- C1 N1 Ta1 Ti1 (#31): MACE-MPA-0 (machine-learned potential) shear modulus (Hill average) 164.4 GPa, Young's modulus (Hill average) 414.5 GPa, Poisson's ratio (Hill average) 0.261, longitudinal speed of sound in a polycrystal 7.026 km/s, transverse speed of sound in a polycrystal 3.997 km/s, elastic Debye temperature 608.3 K
- Ba1 Mg2 P2 (#139): PET-OMAD-S (machine-learned potential) shear modulus (Hill average) 28.15 GPa, Young's modulus (Hill average) 70.03 GPa, elastic constant C11 121.2 GPa, elastic constant C12 7.78 GPa, elastic constant C13 15.91 GPa, elastic constant C33 90.80 GPa
- Ag1 Cu2 Ni1 (#25): PET-OMat-S (machine-learned potential) shear modulus (Hill average) 37.49 GPa, Young's modulus (Hill average) 103.1 GPa, Poisson's ratio (Hill average) 0.375, longitudinal speed of sound in a polycrystal 4.465 km/s, transverse speed of sound in a polycrystal 1.999 km/s, elastic Debye temperature 285.6 K
- Fe1 N1 Ni2 Zn1 (#123): GGA-PBEsol shear modulus (Hill average) 85.07 GPa, Young's modulus (Hill average) 224.5 GPa, elastic constant C11 384.8 GPa, elastic constant C12 136.9 GPa, elastic constant C13 129.5 GPa, elastic constant C33 316.6 GPa
- Li2 Sn1 Te4 Zn1 (#121): PET-OMat-S (machine-learned potential) shear modulus (Hill average) 11.50 GPa, Young's modulus (Hill average) 30.09 GPa, elastic constant C11 37.91 GPa, elastic constant C12 25.94 GPa, elastic constant C13 17.87 GPa, elastic constant C33 37.07 GPa
- ordered Mg$_{0.5}$Hg$_{0.25}$Zn$_{0.25}$Se (#25): PET-OMat-S (machine-learned potential) shear modulus (Hill average) 17.46 GPa, Young's modulus (Hill average) 46.48 GPa, highest zone-centre vibration of the computed cell 275.5 cm⁻¹, Poisson's ratio (Hill average) 0.331, longitudinal speed of sound in a polycrystal 3.775 km/s, transverse speed of sound in a polycrystal 1.896 km/s
- In3Al4P4As3 (R3m): PET-OMat-S (machine-learned potential) shear modulus (Hill average) 34.11 GPa, Young's modulus (Hill average) 86.88 GPa, elastic constant C11 112.6 GPa, elastic constant C12 39.59 GPa, elastic constant C13 35.40 GPa, elastic constant C33 130.5 GPa
- As1 Mg1 P7 Sr4 (#8): PET-OMAD-S (machine-learned potential) shear modulus (Hill average) 32.41 GPa, Young's modulus (Hill average) 79.51 GPa, highest zone-centre vibration of the computed cell 471.9 cm⁻¹, energy of mixing from Sr5AsP7 and Mg5AsP7 in the Cm structure 5.612 meV/atom, Poisson's ratio (Hill average) 0.227, longitudinal speed of sound in a polycrystal 5.108 km/s
- ordered ZnS$_{0.625}$Te$_{0.375}$ (#156): Stillinger-Weber (force field) shear modulus (Hill average) 34.97 GPa, Young's modulus (Hill average) 94.43 GPa, elastic constant C11 189.1 GPa, elastic constant C12 97.70 GPa, elastic constant C13 71.13 GPa, elastic constant C33 122.4 GPa
- N1 P3 Pt2 (#4): MACE-MPA-0 (machine-learned potential) shear modulus (Hill average) 62.02 GPa, Young's modulus (Hill average) 162.6 GPa, highest zone-centre vibration of the computed cell 570.7 cm⁻¹, energy of mixing from PtN2 and PtP2 in the Pa-3 structure 102.2 meV/atom, Poisson's ratio (Hill average) 0.311, longitudinal speed of sound in a polycrystal 4.881 km/s
- C5 Si4 Ti1 (#156): PET-MAD-S 1.6 (machine-learned potential) shear modulus (Hill average) 126.9 GPa, Young's modulus (Hill average) 313.3 GPa, elastic constant C11 416.0 GPa, elastic constant C12 94.36 GPa, elastic constant C13 78.26 GPa, elastic constant C33 437.9 GPa
- CrAl2Ga2 (Fmmm): GGA-PBEsol shear modulus (Hill average) 71.67 GPa, Young's modulus (Hill average) 172.6 GPa, highest zone-centre vibration of the computed cell 432.5 cm⁻¹, Poisson's ratio (Hill average) 0.204, longitudinal speed of sound in a polycrystal 6.454 km/s, transverse speed of sound in a polycrystal 3.934 km/s